TM gives neutral argon at an interstitial site ($\mathrm{Ar_{i}}$) in polonium (Po) in R$\bar{3}$m (32-atom cell) a DOS within ~0.4 eV of E$_F$ of 0.646 states/eV per atom.

vdW-DF-cx predicts that tin at the aluminum position ($\mathrm{Sn_{Al}}$) in niobium tungsten aluminum carbide (Nb$_2$WAlC$_2$) in P6$_3$mc (1 in 8) has a DOS within ~0.4 eV of E$_F$ of 0.426 states/eV per atom.

AM05 predicts that anti-CdI2-type dititanium oxide in P$\bar{3}$m1 has a DOS within ~0.4 eV of E$_F$ of 0.414 states/eV per atom.

PBEsol predicts that HfNb5Pd4Al6 in Amm2 has a DOS within ~0.4 eV of E$_F$ of 0.585 states/eV per atom and an energy of mixing ΔE$_{mix}$ (reference states: Hf$_3$Pd$_2$Al$_3$ and Nb$_3$Pd$_2$Al$_3$, both in space group P$\bar{6}$2m) of 4.667 meV per atom.

r²SCAN+SOC predicts that a neutral Mg vacancy (next to 4 Mg, 8 Rh and 2 Si) in Mg2Rh3Si in Cmmm (36-atom cell) has a DOS within ~0.4 eV of E$_F$ of 0.297 states/eV per atom.

rev-vdW-DF2 predicts that a neutral indium vacancy defect ($\mathrm{Vac_{In}}$) (site 1 of 3) in Sc-In compound Sc$_3$In$_5$ in Cmmm (32-atom cell) has a DOS within ~0.4 eV of E$_F$ of 0.692 states/eV per atom.

SCAN gives tungsten aluminum oxide (WAlO$_4$) in Cmmm a DOS within ~0.4 eV of E$_F$ of 0.158 states/eV per atom.

PBEsol gives the Mo-Ir compound MoIr$_2$ in Pnma a DOS within ~0.4 eV of E$_F$ of 0.544 states/eV per atom.

r2SCAN gives zinc at the iridium position ($\mathrm{Zn_{Ir}}$) in Al$_2$PtCo$_2$IrMn$_2$ in P$\bar{4}$m2 (1 in 4) a DOS within ~0.4 eV of E$_F$ of 0.333 states/eV per atom, a spin polarization near E$_F$ of 33.26 %, a total spin moment per cell of 38.85 μB and a maximum spin magnetic moment on a single atom of 3.517 μB.

PBEsol predicts that scandium at the yttrium position ($\mathrm{Sc_{Y}}$) in Y-Ir-Zn compound YIrZn in P31m (1 in 9) has a DOS within ~0.4 eV of E$_F$ of 0.478 states/eV per atom.

rVV10 predicts that a neutral indium vacancy defect ($\mathrm{Vac_{In}}$) (site 2 of 6) in In$_6$SSe$_8$ in Cm (45-atom cell) has a DOS within ~0.4 eV of E$_F$ of 0.170 states/eV per atom.

HSE06 gives Pb$_4$Ru$_4$YLa$_3$Si$_4$ in Cm a DOS within ~0.4 eV of E$_F$ of 0.296 states/eV per atom and an energy of mixing ΔE$_{mix}$ (reference states: LaRuPbSi and YRuPbSi, both in space group P21/m) of 5.260 meV per atom.